Computed values

Calculations on a Bi_S center in potassium lutetium sulfide (KLuS2) (space group No. 12) ((10-10)-oriented, in-plane biaxial strain of -1.5%, 1 of 18 sites doped) with DFT (r2SCAN) yield a net μ_spin per cell of 1 μB and a maximum site-projected spin moment of 0.313 μB. Calculations on a neutral Y_Ta center (site 1 of 2) in LaO8Ta2Y (space group No. 5) (24 atoms/cell) with DFT-PBEsol yield a net μ_spin per cell of 2 μB and a maximum site-projected spin moment of 0.366 μB. Calculations on a neutral V_P center in gallium monophosphide (GaP) (space group No. 166) (28 atoms/cell) with RPBE (remark: doubtful) yield a net μ_spin per cell of 0.392 μB and a maximum site-projected spin moment of 0.047 μB. With DFT (r2SCAN), we obtain for Ag substituting for Cd in CdHgSTe (space group R3m) (1 in 7) (remark: doubtful) a net μ_spin per cell of 0.007 μB and a maximum site-projected spin moment of 0.001 μB. Calculations on an In_Ti center in tetragonal strontium titanium trioxide (1-in-8 replacement) with vdW-DF (remark: doubtful) yield a net μ_spin per cell of 0.144 μB and a maximum site-projected spin moment of 0.009 μB. Calculations on a neutral V_Al center in zinc aluminate spinel (28 atoms/cell) with DFT-PBE yield a net μ_spin per cell of 3.001 μB and a maximum site-projected spin moment of 0.372 μB. With DFT (r2SCAN), we obtain for a neutral F_i center in CdTe3Zn2 (space group No. 156) (24 atoms/cell) (remark: doubtful) a net μ_spin per cell of 0.421 μB and a maximum site-projected spin moment of 0.057 μB. With DFT-PBEsol, we obtain for a Cl_O center in normal spinel dimagnesium titanate (12.5% Cl substitution) a net μ_spin per cell of 1 μB and a maximum site-projected spin moment of 0.335 μB. Calculations on a neutral V_Li center (site 2 of 2) in lithium orthothioborate (Li3BS3) (space group No. 62) (28 atoms/cell) with DFT-PBEsol yield a net μ_spin per cell of 0.921 μB and a maximum site-projected spin moment of 0.167 μB. Calculations on a neutral Ta vacancy (site 2 of 2) in LiAgTa2O6 (space group R3) (40-atom cell) with DFT-PBE yield a net μ_spin per cell of 1 μB and a maximum site-projected spin moment of 0.438 μB. With DFT-PBEsol, we obtain for a Pb_Al center in Al2LaO6Y (space group No. 155) (1-in-8 replacement) a net μ_spin per cell of 0.999 μB and a maximum site-projected spin moment of 0.266 μB. With DFT (r2SCAN), we obtain for a Se_Br center in BrCl2Li3 (space group No. 12) (1-in-5 replacement) a net μ_spin per cell of 1 μB and a maximum site-projected spin moment of 0.471 μB.